First-principles data

Compound & Space group & Case & observed & Method & Remark & Result \\
\hline
Hf$_{3}$Se$_{5}$S & P31m & atomically thin sheet, 1L nanosheet & - & rSCAN & - & electron affinity 5.0 eV \\
VSnS$_{2}$Se$_{2}$ & C2/m & atomically thin sheet, 1L nanosheet & - & PBE+D3(BJ) & - & energy of formation -0.4 eV per atom \\
Sn$_{3}$GeSb$_{4}$ & P$\bar{3}$m1 & - & - & DFT (PBE) & doubtful: the cell and its end members may not have kept one structure & energy of mixing from GeSb and SnSb in the P63/mmc structure 6.579 meV/atom \\
CoNiSi$_{4}$ & C2/m & - & - & DFT (PBEsol) & - & volume 13 Å³ per atom \\
In3GaTeSe3 & P3m1 & Bi substituting for Se (site 3 of 3), 1 in 12 & - & DFT-LDA & doubtful & net spin moment of the cell 0.001 μB; largest spin moment on one atom 0.000 μB \\
SnGeSi$_{2}$O$_{8}$ & P3 & - & - & DFT-LDA & doubtful: it includes the strain energy of another functional's geometry & energy of mixing from GeSiO4 and SnSiO4 in the P321 structure -4.282 meV/atom \\
MgAg$_{6}$Zn & P4/mmm & - & - & r2SCAN meta-GGA & - & lattice constant a 4.088 Å; lattice constant c 8.122 Å \\
chalcopyrite ZnSiP$_{2}$(110) surface & - & slab thickness = 3.8 Å & - & DFT-LDA & - & ionization potential 6.0 eV \\
Nb2C & P-3m1 & - & Nb2C (phase not stated): formation enthalpy -190 kJ/mol (298 K) & DFT (PBE) & - & energy of formation -0.6 eV per atom \\
CsCNS(100) surface & Pnma & slab thickness = 11.9 Å & - & revTPSS & - & ionization potential 5.6 eV \\
ferroelectric LiTaO$_{3}$ & - & - & bulk modulus 126.36 GPa (trigonal, 298 K, adiabatic, Hill average of single-crystal elastic constants) & DFT (PBE) & - & bulk modulus 123 GPa \\
CrCl$_{3}$ & P3$_{2}$12 & atomically thin sheet, 1L nanosheet & - & rev-vdW-DF2 & - & largest spin moment on one atom 2.843 μB \\